DFT results

[transition-state theory on rev-vdW-DF2//r2SCAN+rVV10] bare Ru(0001), reaction [C8H17S]* + Ru(EtCp)2 → EtCp* + [C8H17S]Ru(EtCp) (Ru(EtCp)2 = bis(ethylcyclopentadienyl)ruthenium) at a full inhibitor layer of 1-octanethiol (bound by OctSH → C8H17S* + ½ H2; 5.7 per nm²), 1.57 nm² cell, gas at 10 Pa (remark: not checked against measurements; an inhibitor lifts off the surface, over an unknown barrier; from a constrained structure, not a true saddle; with estimated vibrations): activation energy for reaction out of the adsorbed state from the Arrhenius equation at 250 °C = 8.03 eV, log k (base 10, k in s⁻¹) for the surface reaction from the adsorbed state at 250 °C = -64.5, log10 of the reaction probability per surface collision at 250 °C = -80.3